Computed values

[SevenNet-l3i5 (machine-learned potential)] HgGa2O2Se2 (space group P1) (remark: without LO-TO splitting): highest optical phonon frequency at Γ = 612 1/cm
[PET-OMat-S (machine-learned potential)] Pb4Zn3Se7 (space group R3m) (remark: without LO-TO splitting): highest optical phonon frequency at Γ = 181 1/cm
[MACE-MPA-0 (machine-learned potential)] Ir8CuAg (space group P4/m) (remark: without LO-TO splitting): highest optical phonon frequency at Γ = 182 1/cm
[PET-OMAD-S (machine-learned potential)] Mg8Ag6AlIn (space group I4/mmm) (remark: without LO-TO splitting): highest optical phonon frequency at Γ = 258 1/cm
[SevenNet-l3i5 (machine-learned potential)] Ir2Pd2SbAs (space group P4mm) (remark: without LO-TO splitting): highest optical phonon frequency at Γ = 246 1/cm
[DFT (PBEsol)] KRb5Cu2Br4 (space group C2/m) (remark: without LO-TO splitting): highest optical phonon frequency at Γ = 103 1/cm
[PET-OMat-S (machine-learned potential)] Sc2HfNiCu2Al3 (space group Amm2) (remark: without LO-TO splitting): highest optical phonon frequency at Γ = 310 1/cm
[DFT (PBEsol)] Zr8Mo (space group I4/mmm) (remark: without LO-TO splitting): highest optical phonon frequency at Γ = 188 1/cm